First-principles data

cryolite-type Na3CuF6 (P21/c), (11-1) surface by r²SCAN+U+rVV10 -> surface energy σ 0.75 J m⁻²